Simulation summary

We ran HSE06 on r2SCAN+rVV10 geometries on zinc blende GaN co-doped with 33.3% Mg and 16.7% Nb on the cation sites (stress-free, one quasi-random Ga24Mg16Nb8N48 cell) (remark: not checked against measurements) and found that its valence-band maximum relative to that of the wurtzite phase, aligned at the anions is 0.22 eV and its LUMO level relative to the wurtzite phase's LUMO, aligned at the anions is -0.50 eV.